DFT results

formula & space group & functional & La 5d PDOS per atom integrated over occupied states & centre of gravity of the occupied La 5d states with respect to the Fermi energy [eV] & La 4f PDOS per atom integrated over occupied states & centre of gravity of the occupied La 4f states with respect to the Fermi energy [eV] & Ni 3d PDOS per atom integrated over occupied states & centre of gravity of the occupied Ni 3d states with respect to the Fermi energy [eV] \\
\hline
LaNi2SnSb & P4/nmm & DFT (r2SCAN) & 2.3 & -2.55 & 0.2 & -1.70 & 9.0 & -1.80 \\